Within ωB97M-V/SMD//B3LYP-D4, the aqueous cleavage of the Si-N bond of Si(NHSiH<sub>3</sub>)<sub>2</sub>(OH)-NHSiH<sub>3</sub> (a cluster model of silicon nitride) by H<sub>2</sub>O<sub>2</sub> with its O-O bond intact (extra explicit waters: 3, etchant: 1 M, mechanism: associative) (remark: this method missed its lab check; the change with temperature is unreliable; ωB97M-V's Si-N barriers are far below those from measured etch rates) is found to have a Gibbs free energy barrier at 80 °C (largest rise from the reactants or any preceding minimum) of 107.1 kJ mol⁻¹ and a log₁₀(k<sub>TST</sub>/s⁻¹) per bond (80 °C, [etchant] = 1 M) of -3.0.
Within ωB97M-V/SMD//B3LYP-D4, H<sub>3</sub>PO<sub>4</sub>-assisted hydrolysis of the Si–N bond in the silicon oxynitride cluster model Si(OSiH<sub>3</sub>)(NH<sub>2</sub>)<sub>2</sub>-NHSiH<sub>3</sub> in aqueous solution (extra explicit waters: 3, etchant: 1 M, mechanism: associative) (remark: this method missed its lab check; the change with temperature is unreliable; probably overstates the barrier, as another protonated group would leave first; another of the molecules may react from a side branch more easily; ωB97M-V's Si-N barriers are far below those from measured etch rates) is found to have a Gibbs free energy barrier at 80 °C (largest rise from the reactants or any preceding minimum) of 63.6 kJ mol⁻¹, a log₁₀(k<sub>TST</sub>/s⁻¹) per bond (80 °C, [etchant] = 1 M) of 3.5, a Gibbs free energy barrier at 160 °C (largest rise from the reactants or any preceding minimum) of 65.8 kJ mol⁻¹ and a log₁₀(k<sub>TST</sub>/s⁻¹) per bond (160 °C, [etchant] = 1 M) of 5.0.